Calculated properties

At the PBEsol + SOC level, half-Heusler MgCuSb shows a phonon-limited resistivity at 300 K of 20.0 μΩ cm.